DFT results

crystal  symmetry  functional  cell volume per atom [Å³ per atom]
VNi5  P-62m, hexagonal  GGA-PBEsol  11